Y6LuScO2 (Fm-3m) was studied in MACE-MPA-0 (machine-learned potential) (remark: without LO-TO splitting), where its highest-frequency Γ mode without LO–TO splitting equals 313 cm⁻¹.
Hf2ZrSe2Te4 (P3m1) (ε_[11-20] = +1.6%, uniaxial) was studied in rVV10 (remark: without LO-TO splitting), where its highest-frequency Γ mode without LO–TO splitting equals 219 cm⁻¹.
TiNi5 (Cmmm) was studied in HSE06 (remark: without LO-TO splitting), where its highest-frequency Γ mode without LO–TO splitting equals 277 cm⁻¹.
Within SG4, Ti2Rh (I4/mmm) ((001) biaxial strain, ε = -3.6%) (remark: without LO-TO splitting) is found to have a highest-frequency Γ mode without LO–TO splitting of 353 cm⁻¹.